Calculated properties

compound  symmetry  case  theory  remark  result
Cu (copper)  Fm$\bar{3}$m  unsupported (100) film with a thickness of 0.72 nm, made, 4 atomic layers, with 7.8 O atoms/nm² adsorbed in an ordered layer on the top face  RPBE on rescaled r2SCAN geometries  -  density of states at the Fermi energy per conductor atom 0.410 states/(eV atom)
Ag (metallic silver)  Fm$\bar{3}$m  unsupported (100) film with a thickness of 0.62 nm, made, 3 atomic layers  r²SCAN  -  N(E$_{F}$) 0.303 states/(eV atom)
MoSi2  I4/mmm  free-standing 0.45 nm thick (110) film, 2 atomic layers  PBEsol on rescaled r2SCAN geometries  -  N(E$_{F}$) 0.655 states/(eV atom)
W (wolfram)  Im$\bar{3}$m  unsupported nanowire of diameter 0.61 nm with its axis along [111], made, 5 atoms per repeat  r²SCAN  another spin state competes  N(E$_{F}$) 1.11 states/(eV atom)
Ta (elemental tantalum)  Im$\bar{3}$m  unsupported nanowire of diameter 1.33 nm with its axis along [110], made, 36 atoms per repeat  PBEsol + non-self-consistent spin-orbit coupling on rescaled r2SCAN geometries  functionals differ widely on its moments  N(E$_{F}$) 1.42 states/(eV atom)
Nb (columbium)  Im$\bar{3}$m  unsupported nanowire of diameter 0.65 nm with its axis along [100], made, 6 atoms per repeat  PBEsol on rescaled r2SCAN geometries  functionals differ widely on its moments; its moments gain little, and may vanish with more k-points  N(E$_{F}$) 0.720 states/(eV atom)
a-Os$_{2}$Al$_{3}$  -  melt-quenched  r2SCAN on PBEsol geometries  a learned potential made the glass  DOS at the Fermi level 0.41 states/(eV atom); energy above the I4/mmm crystal 0.350 eV/atom
CoAl  Pm-3m  free-standing 0.71 nm thick (100) film, 5 atomic layers, both faces Al-terminated  r2SCAN on rescaled PBEsol geometries  -  N(E$_{F}$) 0.314 states/(eV atom)
Al$_{3}$Sc (scandium trialuminide)  Pm$\bar{3}$m  unsupported (100) film with a thickness of 3.06 nm, made, 15 atomic layers, both faces Al-terminated  r²SCAN  -  N(E$_{F}$) 0.282 states/(eV atom)
PdAl  P2$_{1}$3  random distribution of Al on the Pd sublattice, 6.2 per 100 lattice sites, or 12% of the Pd sites  LDA on PBEsol geometries  -  N(E$_{F}$) 0.26 states/(eV atom)
NiSi2  Fm-3m  randomly placed Ni atoms on Si sites, 2.9 per 100 lattice sites, or 4% of the Si sites  GGA-PBEsol  -  N(E$_{F}$) 0.26 states/(eV atom)
CuAl$_{2}$ (copper dialuminide)  I4/mcm  unsupported (100) film with a thickness of 0.8 nm, made, 8 atomic layers, both faces Al-terminated and cut 1.09 Å above the next Al layer  r²SCAN  -  N(E$_{F}$) 0.226 states/(eV atom)
Os (osmium)  P6$_{3}$/mmc  unsupported nanowire of diameter 1.65 nm with its axis along [10$\bar{1}$0], made, 72 atoms per repeat  r²SCAN  -  N(E$_{F}$) 0.884 states/(eV atom)
CoSi (cobalt monosilicide)  P2$_{1}$3  unsupported (100) film with a thickness of 0.66 nm, made, 12 atomic layers, both faces Co/Si-terminated and cut 0.87 Å above the next Co/Si layer, with 5.2 H atoms/nm² adsorbed in an ordered layer on the top face  PBEsol on rescaled r2SCAN geometries  -  density of states at the Fermi energy per conductor atom 0.841 states/(eV atom)
Ru$_{2}$Al$_{3}$  I4/mmm  random distribution of Ru on the Al sublattice, 6.0 per 100 lattice sites, or 10% of the Al sites  LDA on PBEsol geometries  run without spin, though such a defect may be magnetic  N(E$_{F}$) 0.53 states/(eV atom)
CoSi$_{2}$ (cobalt disilicide)  Fm$\bar{3}$m  unsupported nanowire of diameter 1.2 nm with its axis along [100], made, 48 atoms per repeat, as Co16Si32  RPBE on rescaled r2SCAN geometries  functionals differ widely on its moments; its moments gain little, and may vanish with more k-points  N(E$_{F}$) 0.397 states/(eV atom)
TiSi (titanium monosilicide)  Pnma  unsupported (001) film with a thickness of 0.75 nm, made, 12 atomic layers, both faces Si/Ti-terminated and cut 1.13 Å above the next Si/Ti layer  r²SCAN  -  N(E$_{F}$) 0.570 states/(eV atom)
Al3Nb  I4/mmm  randomly placed Nb vacancies, D022 structure, 3.1 per 100 lattice sites, or 12% of the Nb sites  LDA on PBEsol geometries  -  N(E$_{F}$) 0.19 states/(eV atom)
amorphous Ru20Al80  -  melt-quenched  LDA on PBEsol geometries  a learned potential made the glass  DOS at the Fermi level 0.32 states/(eV atom)
TaN (tantalum(III) nitride)  P$\bar{6}$m2  random distribution of Al on the Ta sublattice, 11.8 per 100 lattice sites, or 24% of the Ta sites  GGA-PBEsol  -  N(E$_{F}$) 0.29 states/(eV atom)
VSi$_{2}$ (vanadium disilicide)  P6$_{2}$22  V lattice sites left vacant at random, 5.8 per 100 lattice sites, or 17% of the V sites  r2SCAN on PBEsol geometries  -  N(E$_{F}$) 0.38 states/(eV atom)
Mo (molybdenum)  Im$\bar{3}$m  unsupported nanowire of diameter 1.04 nm with its axis along [110], made, 24 atoms per repeat  r²SCAN  magnetic here, unlike the bulk, perhaps spuriously  N(E$_{F}$) 0.744 states/(eV atom)
Al$_{2}$Ca  Fd$\bar{3}$m  atomic site-swapping disorder, long-range order parameter 0.01, where 1 is ordered and 0 random  LDA on PBEsol geometries  the lattice partly rebuilt itself on relaxing; a cell changed shape, which a film might not allow  N(E$_{F}$) 0.49 states/(eV atom); E − E$_{perfect}$ per atom 0.222 eV atom⁻¹
TiSi$_{2}$ (titanium disilicide)  Cmcm  Si lattice sites left vacant at random, 12.1 per 100 lattice sites, or 18% of the Si sites  r2SCAN on PBEsol geometries  -  N(E$_{F}$) 0.51 states/(eV atom)
Ru (elemental ruthenium)  P6$_{3}$/mmc  unsupported (10$\bar{1}$0) film with a thickness of 1.17 nm, made, 10 atomic layers, both faces Ru-terminated and cut 0.78 Å above the next layer, with 8.7 N atoms/nm² adsorbed in an ordered layer on the top face  r²SCAN  magnetic here, unlike the bulk, perhaps spuriously; functionals differ widely on its moments  density of states at the Fermi energy per conductor atom 1.04 states/(eV atom)
RhSi (rhodium monosilicide)  P2$_{1}$3  unsupported nanowire of diameter 0.44 nm with its axis along [110], made, 8 atoms per repeat, as Rh4Si4  PBEsol on rescaled r2SCAN geometries  partly reconstructed from the ideal cut  N(E$_{F}$) 0.875 states/(eV atom)
Al$_{3}$Zr (zirconium trialuminide)  I4/mmm  atomic site-swapping disorder, D023 structure, long-range order parameter 0.49, where 1 is ordered and 0 random  r2SCAN on PBEsol geometries  a cell changed shape, which a film might not allow  N(E$_{F}$) 0.46 states/(eV atom); E − E$_{perfect}$ per atom 0.262 eV atom⁻¹
Mo$_{2}$N (dimolybdenum nitride)  I4$_{1}$/amd  unsupported (001) film with a thickness of 0.4 nm, made, 6 atomic layers  RPBE on rescaled r2SCAN geometries  -  N(E$_{F}$) 0.749 states/(eV atom)
Au (gold)  Fm$\bar{3}$m  unsupported (111) film with a thickness of 1.43 nm, made, 6 atomic layers  RPBE on rescaled r2SCAN geometries  -  N(E$_{F}$) 0.307 states/(eV atom)
Ir (iridium)  Fm$\bar{3}$m  unsupported (100) film with a thickness of 3.08 nm, made, 16 atomic layers  PBEsol on rescaled r2SCAN geometries  -  N(E$_{F}$) 0.926 states/(eV atom)
RhAl  Pm-3m  antisite disorder, long-range order parameter 0.75, where 1 is ordered and 0 random  GGA-PBEsol  -  N(E$_{F}$) 0.42 states/(eV atom); E − E$_{perfect}$ per atom 0.243 eV atom⁻¹
Al$_{2}$Lu  Fd$\bar{3}$m  atomic site-swapping disorder, long-range order parameter 0.76, where 1 is ordered and 0 random  LDA on PBEsol geometries  -  N(E$_{F}$) 0.56 states/(eV atom); E − E$_{perfect}$ per atom 0.147 eV atom⁻¹